| Formula | System | Functional | Remark | Electric quadrupole coupling constant C_Q of the O-17 nucleus [MHz] | Asymmetry η_Q of the quadrupole coupling tensor |
|---|---|---|---|---|---|
| amorphous InGaZnO4 (cooled at 3 K/ps) | O atom (neighbours Zn at 1.94 Å (which has 5 O), Zn at 2.01 Å (4 O), In at 2.13 Å (5 O), Zn at 2.14 Å (4 O); 2.44 Å from the defect) at interstitial H (charge -1; as H on metal; nearest metals Zn at 1.6 Å, Zn at 1.7 Å, Ga at 2.7 Å, In at 2.9 Å and In at 3.3 Å) | LAK on r²SCAN geometries | such values missed their lab check; a learned potential made the glass; usually not the lowest form at this charge; the sign means little, as η is near 1 | -2.88 | 0.93 |